First-principles data

compound & space group & case & method & remark & result \\
\hline
monoclinic HfO2 & P21/c & La on Hf's site next to W on Hf's site, charge +1 & r2SCAN & such values missed their lab check & O 1s binding energy shift relative to defect-free bulk in the initial-state approximation (single atom 1.3 Å from the defect centre) 0.91 eV; O 1s binding energy shift relative to defect-free bulk in the initial-state approximation (single atom 1.4 Å from the defect centre) 1.27 eV; O 1s binding energy shift relative to defect-free bulk in the initial-state approximation (single atom 2.4 Å from the defect centre) 1.44 eV; O 1s binding energy shift relative to defect-free bulk in the initial-state approximation (single atom 2.6 Å from the defect centre) 0.33 eV; O 1s binding energy shift relative to defect-free bulk in the initial-state approximation (single atom 2.7 Å from the defect centre) -0.23 eV; O 1s binding energy shift relative to defect-free bulk in the initial-state approximation (single atom 2.8 Å from the defect centre) 0.07 eV \\
monoclinic zirconium oxide & P21/c & defect pair of a substitutional Ta impurity at the Zr site and H in an interstitial position, charge 0 & r2SCAN & such values missed their lab check & O 1s BE(defective) − BE(pristine), initial state only, 2-atom mean for the lower-valued of 2 kinds of site at 3.0 Å from the defect centre -0.04 eV; O 1s BE shift vs. defect-free bulk in the initial-state approximation (single atom 3.0 Å from the defect centre, higher-valued of 2 environments at this distance) 0.01 eV; O 1s binding energy shift relative to defect-free bulk in the initial-state approximation (single atom 3.5 Å from the defect centre) -0.01 eV; O 1s binding energy shift relative to defect-free bulk in the initial-state approximation (single atom 3.7 Å from the defect centre) 0.02 eV; O 1s binding energy shift relative to defect-free bulk in the initial-state approximation (single atom 4.4 Å from the defect centre) 0.10 eV \\
hexagonal lanthanum(III) oxide & - & defect pair of a substitutional Y impurity at the La site and H in an interstitial position, charge -1 & r2SCAN & such values missed their lab check & O 1s binding energy shift relative to defect-free bulk in the initial-state approximation (single atom 4.9 Å from the defect centre) -0.08 eV; O 1s binding energy shift relative to defect-free bulk in the initial-state approximation (single atom 5.0 Å from the defect centre) -0.06 eV \\
HfZrO4 & Pc & C on O's site next to Si on Hf's site, polar orthorhombic phase, Hf and Zr in alternate (001) planes, charge +2, on the O site with 2 Hf at 2.12 to 2.24 Å and 2 Zr at 2.15 to 2.26 Å & r2SCAN & such values missed their lab check & initial-state O 1s core-level binding-energy shift relative to the perfect crystal (single atom 2.0 Å from the defect center, lower value of the 2 inequivalent sites at that distance) 1.44 eV; O 1s BE shift vs. defect-free bulk in the initial-state approximation (single atom 2.0 Å from the defect centre, higher-valued of 2 environments at this distance) 1.55 eV; O 1s binding energy shift relative to defect-free bulk in the initial-state approximation (single atom 2.1 Å from the defect centre) 0.46 eV; initial-state O 1s core-level binding-energy shift relative to the perfect crystal (single atom 2.5 Å from the defect center, lower value of the 2 inequivalent sites at that distance) 0.51 eV; O 1s BE shift vs. defect-free bulk in the initial-state approximation (single atom 2.5 Å from the defect centre, higher-valued of 2 environments at this distance) 0.58 eV; O 1s ΔBE (initial state, defective minus perfect crystal, 2-atom average at 2.8 Å from the defect center) 0.46 eV \\